Calculated properties

NbMo₂ (P3̄m1), (101̄0) surface plane, 15.5 Å film by DFT (r2SCAN) → WF 3.88 eV
MnAlSi (Pnma), (010) surface plane, 9.1 Å film by SCAN+rVV10 (remark: doubtful: the run may have ended in a false, metastable or unconverged electronic or spin state) → WF 4.58 eV
Hf2Au3Cu, (110) film, about 7 Å thick, with Ag for the outermost Au by DFT-PBEsol → WF 4.55 eV
C54 TiGe₂ (Fddd), (001) surface plane, 4.4 Å film by DFT (LDA) → WF 4.13 eV
Ca₄Se₃ (R3̄m), (101̄1) surface plane, 10.6 Å film by hybrid DFT (HSE06) → WF 3.83 eV
Ti₄TaAl₅ (P2/m), (110) surface plane, 10.3 Å film by DFT-PBEsol → WF 3.84 eV
CaCuSn (P4/nmm), (100) surface plane, 4.4 Å film by r²SCAN+D3(BJ)-ATM → WF 3.48 eV
Mo₃Cr₄ (I4/mmm), (110) surface plane, 4.2 Å film by DFT (LDA) → WF 4.50 eV
AuCu₂Sn₄, slab cut parallel to the (0001) plane, about 9 Å thick (on the ordered crystal's own axes), with Bi for the outermost Sn by DFT (r2SCAN) (remark: doubtful) → WF 4.27 eV
ZrCoPt2 (I4/mmm), (100) surface, 3.9 Å film by r²SCAN+rVV10 → WF 4.53 eV
HfRh6Al5 (Cmmm), (010) surface, 6.3 Å film by r²SCAN+SOC → WF 4.82 eV
LiZrSe₂ (P3̄m1), (101̄0) surface plane, 9.6 Å film by hybrid DFT (HSE06) → WF 4.50 eV